compound	space group	case	functional	result
Na2BaMg(PO4)2	P-3, no. 147	electrons	HSE06 with spin–orbit coupling	thermopower at 600 K for a doping level of 1e+18 cm⁻³ -484 uV/K; thermopower at 600 K for a doping level of 1e+19 cm⁻³ -288 uV/K; thermopower at 600 K for a doping level of 1e+20 cm⁻³ -116 uV/K
ZnAlCrS4	Imma, no. 74	for T = 300 K	DFT-r2SCAN	κL along a in a single 100 nm grain 6.7 W/(m K); b-axis lattice thermal conductivity of a single 100 nm grain 7.1 W/(m K); lattice thermal conductivity along the c axis within a single 100 nm grain 6.3 W/(m K)
InGa5As4	R3m, no. 160	-	HSE06 with spin–orbit coupling	ni(300 K) 2e+21 cm^-3; ni(600 K) 2e+21 cm^-3; ni(900 K) 2e+21 cm^-3
FeSc2S4	Fd-3m, no. 227	-	r²SCAN+U and PBEsol+U	maximum polar-mode LO frequency ωLO 388 cm^-1